Crystal	Space group	System	Functional	Remark	Result
SrHfP2	#160	-	DFT-PBEsol	-	bulk modulus 81 GPa
CaH4O2BrCl	#8	-	MN15-L	-	electron effective mass 0.54 m_e
Ti2TaSi4Ge2	#5	-	PBEsol+DMFT	-	calculated band gap 0.0 eV
SnGe4SiN8	#216	neutral O_i center, vs. pure elements, 28 atoms/cell	DFT-PBEsol	-	formation energy 0.4 eV
Rh2PtIn	#123	Zn_In center, 1 out of 8	HSEsol	-	density of states within about 0.4 eV of the Fermi level 0.520 states/eV per atom
SrAgCu2Sb2	#164	(10-10) facet, 3.8 Å thick film	SOGGA	-	density of states within about 0.2 eV of the Fermi level 0.470 states/eV per atom
TiRhPtZn	#119	-	DFT-PBEsol	-	calculated band gap 0.0 eV
Ta3Nb3Mo2	R-3m	-	HSE12+SOC	-	volume 17 Å³/atom
Ru3GaAl2	#65	neutral V_Ga center, supercell size: 24 atoms	DFT-PBEsol	-	density of states within about 0.4 eV of the Fermi level 0.934 states/eV per atom
TiAl2Br8	C2/c	Si substituting for Al, 1 in 8	HSE06+D3(BJ)	doubtful	calculated widest gap near the Fermi level 1.551 eV
WSTe	-	neutral W vacancy (12-fold site) in a sheet, 36-atom cell, from the pure elements	DFT-HSE06	-	formation energy 4.4 eV
WGe2	#139	Sb_Ge center, 1 out of 18	DFT-r2SCAN	-	lattice constant a 3.340 Å; lattice constant c 8.255 Å; mean distance from the doped site to its 10 nearest neighbours 2.783 Å; change in volume per atom 1.896 %
PbCdSn2Se4	P2/m	-	PBE0	-	calculated widest gap near the Fermi level 0.302 eV; calculated gap between filled and empty levels 0.302 eV
WPtAu	#129	(001) facet, 12.3 Å thick film	DFT-r2SCAN	-	density of states within about 0.2 eV of the Fermi level 0.336 states/eV per atom
CdHgZn3Te5	Cm	-	DFT-PBEsol	-	transverse speed of sound in a polycrystal 1.757 km/s; elastic Debye temperature 187.8 K
MgNiP	#129	(100) facet, 9.4 Å thick film	PBEsol+DMFT	-	largest lasting moment of a d shell in the paramagnet 0.105 μB; largest instantaneous moment of a d shell 0.959 μB; mass enhancement of the quasiparticles 1.240